Simulation summary

Compound & Symmetry & Case & Method & Remark & Result \\
\hline
CuSnO$_{2}$ & C2/m, monoclinic & - & r2SCAN+D3(BJ)-ATM & - & volume per atom 16.7 Å^3/atom \\
ZrSn$_{2}$S$_{2}$Te$_{2}$Se$_{2}$ & C2/m, monoclinic & - & rev-vdW-DF2 & - & average DOS within approximately ±0.2 eV of the Fermi level 0.294 states/eV per atom \\
CO$_{2}$ (carbon dioxide) & P4$_{2}$/mnm, tetragonal & at 1.5 GPa & r2SCAN+D3(BJ) & doubtful: two programs disagree under rVV10 & hole eff. mass (directional harmonic avg.) 2.549 m_0 \\
Nb$_{6}$MoMn & Cmmm, orthorhombic & - & r2SCAN & - & ρ 8.790 g/cc; ⟨d$_{NN}$⟩ 2.752 Å \\
Sc3CoAu2 & P4/mmm & - & MGGAC & - & average DOS within approximately ±0.2 eV of the Fermi level 0.576 states/eV per atom; near-E$_{F}$ spin polarization 12.11 %; maximum local spin moment 1.427 μ_B \\
KAg$_{3}$F$_{6}$ & Cmmm, orthorhombic & - & SOGGA & - & ΔH$_{f}$ -1.39 eV atom⁻¹ \\
Ge3SnC4 & Pm & - & HSE06 & doubtful: it includes the strain energy of another functional's geometry & ΔH$_{f}$ 0.97 eV atom⁻¹ \\
Ag$_{8}$In$_{3}$Sn & R3m, rhombohedral & +3% uniaxial strain along [0001], other dimensions held & PBEsol & - & average DOS within approximately ±0.4 eV of the Fermi level 0.354 states/eV per atom; ΔE vs. the undeformed cell 6.168 meV per atom; applied uniaxial stress (σ > 0 for tension) 3.391 GPa \\